DFT results

* W2S3Se (P-6m2), ordered, space group P-6m2, 15% unlike pairs: SevenNet-0 (machine-learned potential) (remark: doubtful: it includes the strain energy of another functional's geometry) energy relative to the P3m1 order 4.201 meV/atom
* MoSSe (P6_3mc): vdW-DF-cx (remark: doubtful: it includes the strain energy of another functional's geometry) energy relative to the P3m1 order -3.654 meV/atom
* ZrNbN2 (R-3m): PET-MAD-S 1.6 (machine-learned potential) energy relative to the P3m1 order 11.27 meV/atom
* TiTaNbC3 (P-3m1), P-3m1 order with 0% unlike pairs: SevenNet-l3i5 (machine-learned potential) energy relative to the P3m1 order 10.41 meV/atom
* Pt3Se4Te2 (P-3m1), ordered, space group P-3m1, 33% unlike pairs: PBE+D3(BJ) energy relative to the P3m1 order 5.399 meV/atom
* ZrTiTaN3 (P-3m1), P-3m1 order with 33% unlike pairs: DFT-PBE (remark: doubtful: it includes the strain energy of another functional's geometry) energy relative to the P3m1 order -0.254 meV/atom
* ZrTiVN3 (P-3m1), ordered, space group P-3m1, 0% unlike pairs: rev-vdW-DF2 (remark: doubtful: it includes the strain energy of another functional's geometry) energy relative to the P3m1 order 0.891 meV/atom
* Mo2S3Se (P-6m2): GFN1-xTB (tight binding) (remark: doubtful: it relaxed to a cell whose proportions differ from the given one's by over 8%) energy relative to the P3m1 order -7.768 meV/atom
* HfZrN2 (P-3m1), P-3m1 order with 12% unlike pairs: DFT-PBEsol (remark: doubtful: it includes the strain energy of another functional's geometry) energy relative to the P3m1 order 1.263 meV/atom
* AlGaAs2 (Pmn2_1): DFT (LDA) (remark: doubtful: it includes the strain energy of another functional's geometry) energy relative to the P3m1 order 0.073 meV/atom
* YScInN3 (P-3m1), ordered, space group P-3m1, 33% unlike pairs: HSE03 (remark: doubtful: it includes the strain energy of another functional's geometry) energy relative to the P3m1 order 1.115 meV/atom
* FeCoO2 (P-3m1): DFT (r2SCAN) (remark: doubtful: it includes the strain energy of another functional's geometry) energy relative to the P3m1 order 11.70 meV/atom